We ran GGA-PBE on Cd substituting for Al (next to 3 As and 1 Sb) in InGaAl2As2Sb2 (space group Pm) (under +1.2% of biaxial strain in the (001) plane (on the ordered crystal's own axes), 1 in 8) and found that its cell parameter a is 7.501 Å, its b-axis length is 4.358 Å, its lattice parameter c is 7.550 Å, its average nearest-neighbor distance at the 4-coordinate dopant site is 2.742 Å and its relative change in volume per atom is 0.741 %.

We ran GGA-PBE on a (110) slab of InAs (thickness ~9 Å, P replacing the outermost As atoms) and found that its ionization energy is 5.11 eV.

When AlIn3P2AsSb (space group Pm) is calculated with r²SCAN, the cell parameter a is 7.341 Å, the b-axis length is 4.237 Å, the lattice parameter c is 7.404 Å and the conventional unit cell angle β is 109.3 degrees.

When a (110) slab of ordered Hf0.5Zr0.5O2 (space group I4_1/a) (5.4 Å thick film) is calculated with MACE-MPA-0 (machine-learned potential), the surface energy is 1.50 J m⁻².